Computed values

| Formula | Case | Functional | Remark | ²H C_Q [MHz] | Electric-field-gradient (EFG) asymmetry η |
|---|---|---|---|---|---|
| InGaZnO₄ with an amorphous structure | H atom (neighbours Zn at 1.68 Å (which has 3 O), Ga at 1.71 Å (4 O); nearest O at 2.50 and 2.58 Å) at interstitial H (charge -1; as H on metal; nearest metals Zn at 1.7 Å, Ga at 1.7 Å, Zn at 2.7 Å, Ga at 3.2 Å and Ga at 3.2 Å) | LAK on r²SCAN geometries | such values missed their lab check, which had only other elements; a learned potential made the glass; usually not the lowest form at this charge | 0.085 | 0.15 |